DFT results

At the r2SCAN level, Cd solute atom at an Cu lattice site, coherent TB on (111), in Cu [#225] (remark: not checked against measurements) shows a ΔE_seg (site adjacent to the fault plane, nearest position, negative = segregation favored) of -0.028 eV.
At the r2SCAN level, Sb_Ru at the (0001) I1 stacking fault in Ru [#194] (remark: not checked against measurements; the reference site may not be converged) shows a ΔE_seg (site adjacent to the fault plane, nearest position, negative = segregation favored) of -0.541 eV.
At the HSE06 on r2SCAN geometries (VASP) level, interstitial lithium at a (0001) single Shockley-type stacking fault, (3,1) in Zhdanov notation, in SiC [#186] (4H stacking, Zhdanov indices ordered towards the Si face, total charge +1 e) (remark: not checked against measurements; uncertain by about 0.005 eV from the potential step across the fault) shows an energy of segregation from the guest's lower-energy side of the polar fault to its preferred site within or next to the fault (negative when bound) of 0.014 eV.